Computed values

| Formula | System | Method | Remark | Thermodynamic charge-state transition energy (+3/+2) measured from the valence band top of amorphous In3GaZn2O8 [eV] |
|---|---|---|---|---|
| N-decorated O vacancy near the interface of amorphous HfO2 on amorphous In3GaZn2O8 | distance from interface 1 into the amorphous In3GaZn2O8: 0.5 Å | HISS | one site in one model; a metastable level in HSE06; the defect moves or rebonds away from this site; includes a wider rearrangement of the stack; the same calculation in HSE06 missed its lab check | 1.94 |